First-principles data

[r2SCAN+rVV10 with HSE06 band edges] Pt3Te4(0001) [R-3m]/Te(10-10) [P3121] interface (remark: this method failed a lab check: a barrier's change between two metals on one substrate): electron barrier = 0.40 eV, hole barrier = 0.01 eV
[r2SCAN+rVV10 with HSE06 band edges] ScPd3(110) [Pm-3m]/Rb3AuO(110) [Pm-3m] interface (remark: this method failed a lab check: a barrier's change between two metals on one substrate): electron barrier = -0.25 eV, hole barrier = 1.22 eV
[r2SCAN+rVV10 with HSE06 band edges] CuPd(110)/pseudobrookite-structured Ta3N5(011): electron barrier = 0.25 eV
[r2SCAN+rVV10 with HSE06 band edges] Fd-3m ZrMo2(110) on Fm-3m Cs2SnCl6(110) (remark: this method failed a lab check: a barrier's change between two metals on one substrate): electron barrier = 0.28 eV, hole barrier = 3.64 eV
[r2SCAN with HSE06 band edges] BeTe(001)–WIr3 interface (remark: this method failed its lab check): electron barrier = 2.16 eV, hole barrier = 0.24 eV
[r2SCAN with hybrid band edges] amorphous Al0.7Ca0.3O1.35 on 3C-SiC (remark: a learned potential made the glass; this method failed its lab check): electron barrier = 2.824 eV, hole barrier = 1.827 eV
[r2SCAN with HSE06 band edges] H-terminated diamond(100)–YB12 interface (remark: this method failed its lab check): electron barrier = 4.47 eV, hole barrier = 0.82 eV
[r2SCAN with HSE06 band edges] Cr3Si on Ga2AsP(001) (remark: this method failed a lab check: a barrier's change between two contacts on one III–V crystal; this method failed a lab check: a barrier's change between two nitrides or other such compounds on Si or Ge): electron barrier = 1.12 eV, hole barrier = 0.69 eV
[r2SCAN with HSE06 band edges] TaN on AlGaSb2(110) (remark: this method failed a lab check: a barrier's change between two contacts on one III–V crystal; this method failed a lab check: a barrier's change between two nitrides or other such compounds on Si or Ge): electron barrier = 0.37 eV, hole barrier = 0.48 eV
[r2SCAN with HSE06 band edges] Si(110)–Zr2Si interface, with Pt segregation (remark: this method failed its lab check): electron barrier = 0.45 eV, hole barrier = 0.67 eV
[r2SCAN with hybrid band edges] amorphous Ca0.8Zr0.2O1.2–GaN interface (remark: a learned potential made the glass; this method failed a lab check: barrier for electrons): electron barrier = 1.546 eV
[r2SCAN with HSE06 band edges] BeTe(110)–Be interface (remark: this method failed a lab check: a barrier's change between two contacts on one III–V crystal; this method failed a lab check: a barrier's change between two nitrides or other such compounds on Si or Ge): electron barrier = 1.13 eV, hole barrier = 1.28 eV